With optB88-vdW//rev-vdW-DF2, we obtain for ligand dissociation over Si-terminated Mo5Si3(110) (*Mo((CH3)3CN) → *Mo + *(CH3)3CN) (remark: the same calculation in rev-vdW-DF2 missed its lab check; the saddle has no imaginary mode on a rigid slab) an activation barrier from the adsorbed reactant of 1.42 eV.
With rev-vdW-DF2, we obtain for N(CH3)3(a) → CH3N(CH2)CH3(a) + H(a) on CoAl(110)-Al/Co (remark: this method missed its lab check) an activation barrier from the adsorbed reactant of 0.56 eV and an energy of the transition state relative to the gas-phase reactant of -0.37 eV.
Calculations on the loss of one H atom from adsorbed CHNHC to the Ru(10-11) surface, leaving CHNC* and H* with RPBE//rev-vdW-DF2 yield an activation barrier from the adsorbed reactant of 1.11 eV.
Calculations on the transfer of one H atom from SiH3N(C(CH3)(NCH(CH3)2))(CH(CH3)2)* to the Si-terminated CoSi2(111) surface, leaving SiH2N(C(CH3)(NCH(CH3)2))(CH(CH3)2)* with RPBE//rev-vdW-DF2 (remark: the reactant is unbound in this method, so this means little) yield an activation barrier from the adsorbed reactant of 0.54 eV.
With RPBE//rev-vdW-DF2, we obtain for the reaction NH2NH* → NH2* + NH* on N-terminated ε-TaN(10-11) an activation barrier from the adsorbed reactant of 0.20 eV.
Calculations on the reaction MoF* → Mo* + F* on Si-terminated tetragonal MoSi2(112) precovered with 12.1 F per nm² (surface cell area 1.24 nm²) with RPBE//rev-vdW-DF2 (remark: the surface itself rearranges; the barrier may be too high, as the path starts above the reactants' lowest state; the layer rearranges into a higher form than its reference, and a lower one may exist; may include a further rebuilding of the surface) yield an activation barrier from the adsorbed reactant of 3.26 eV.
Calculations on CNH(a) → NH(a) + C(a) on the molybdenum (111) surface with optB88-vdW//rev-vdW-DF2 (remark: the same calculation in rev-vdW-DF2 missed its lab check) yield an activation barrier from the adsorbed reactant of 0.57 eV.
With RPBE//rev-vdW-DF2, we obtain for CH3(a) → CH2(a) + H(a) on HfN(100)-Hf/N (remark: the program warned about an electronic state) an activation barrier from the adsorbed reactant of 1.69 eV.
Calculations on the reaction SiF2I* → SiF2* + I* on Si/Ti-terminated C54-TiSi2(131) (axes a < b < c) with RPBE//rev-vdW-DF2 yield an activation barrier from the adsorbed reactant of 0.04 eV.
With rev-vdW-DF2, we obtain for NiCl2(a) → NiCl(a) + Cl(a) on NiAl(110)-Al/Ni (remark: this method missed its lab check) an activation barrier from the adsorbed reactant of 0.23 eV and an energy of the transition state relative to the gas-phase reactant of -2.87 eV.
Calculations on the reaction SiI2* → SiI* + I* on Si-terminated TiSi(210) (axes b < c < a) with RPBE//rev-vdW-DF2 (remark: a bond is so stretched that an adsorbate may be little more than its pieces; the top lies below the separated reactants or products) yield an activation barrier from the adsorbed reactant of 0.05 eV.
Calculations on CHCHCHC(ads) → CHCHC(ads) + CH(ads) on RuAl(100) with Al termination with rev-vdW-DF2 (remark: this method missed its lab check) yield an activation barrier from the adsorbed reactant of 1.33 eV.